{"formula": "alpha-gold monoselenide", "xc": "r2SCAN+rVV10", "ħω_p (intraband, unscreened) [eV]": 1.81, "minimum unscreened plasma energy over polarizations [eV]": 0.19, "lowest plasmon energy [eV]": 10.12, "solar absorptance αs (opaque) [%]": 60, "daylight transmission at 10 nm thickness [%]": 42, "width of the hyperbolic frequency range [eV]": 0.11}
{"formula": "YSc5Ir6", "sg": "Cmmm", "xc": "r²SCAN", "average Bader charge of Y [e]": 1.66, "average Bader charge of Sc [e]": 1.64, "average Bader charge of Ir [e]": -1.64}